Task: estimate the PBEsol result for monoclinic FeCo4 (space group C2/m).
Answer: density of states within about 0.2 eV of the Fermi level 0.992 states/eV per atom, spin polarisation near the Fermi level -64.39 % and largest spin moment on one atom 2.487 μB

Task: estimate the HSE06@PBE result for the (10-10) surface of Cs2ClBr (space group R-3m) (4.4 Å film).
Answer: ionization energy 6.04 eV

Q: What does PBE give for a (11-20) slab of trigonal ordered Cd0.25Hg0.25Zn0.5S (space group P3m1) (film thickness 6.0 Å)?
A: The mean distance to the nearest neighbour is 2.373 Å, the distance between the film's outermost nuclei is 4.565 Å and the shortest distance between two atoms is 2.265 Å.

Q: What does BLYP give for rhombohedral Ti3N2 (space group R-3c) (remark: doubtful: it includes the strain energy of another functional's geometry)?
A: The formation energy is -1.40 eV/atom.

Q: What does MACE-MPA-0 (machine-learned potential) give for a substitutional Zr impurity at the Lu site in trigonal LuF3 (space group P-3m1) (+1.2% biaxial strain in the (0001) plane, 1/9 doping)?
A: The substitution energy is 2.06 eV.

Task: estimate the LAK result for a (100) slab of orthorhombic Li2GeO3 (space group Cmc2_1) (film thickness 4.8 Å).
Answer: ionization energy 6.40 eV

Q: What does MEAM (force field) give for cubic CoPd3 (space group Pm-3m)?
A: The energy of mixing from Pd and Co in the Fm-3m structure is -87.56 meV/atom.

Task: estimate the PET-OMat-S+D3(BJ) (machine-learned potential) result for monoclinic Bi2InSbTe6 (space group Pm).
Answer: volume 32.1 Å³/atom

Task: estimate the LDA result for a sheet of InGaSSe (space group R3m) (2 layers).
Answer: cleavage energy 0.16 J/m2

Task: estimate the PBEsol result for a substitutional Cd impurity at the Ga site (site 2 of 3) in monoclinic ordered Ga0.75Al0.25N (space group Pm) (1 of 12 replaced).
Answer: lattice constant a 5.202 Å, lattice constant b 3.183 Å, lattice constant c 5.508 Å, mean distance from the doped site to its 4 nearest neighbours 2.173 Å and change in volume per atom 2.131 %

Q: What does PBEsol give for a (010) slab of orthorhombic WMn (space group Cmmm) (film thickness 8.6 Å)?
A: The calculated band gap is 0.00 eV.

Task: estimate the PET-MAD-S 1.6 (machine-learned potential) result for tetragonal Sc3Y2N5 (space group I4/mmm).
Answer: volume 12.8 Å³/atom